{"compound": "NTa₃Zn", "space_group": "No. 63", "system": "at a pressure of 2 GPa", "method": "DFT (PBEsol)", "N(E) within ~0.2 eV of EF [states/eV per atom]": 0.398}
{"compound": "LaGaO", "space_group": "P4/nmm", "method": "DFT-LDA", "N(E) within ~0.2 eV of EF [states/eV per atom]": 0.573}